{"compound": "AgGaP2S6", "space_group": "C2", "method": "N12-SX", "mean electron mass [electron masses]": 0.43}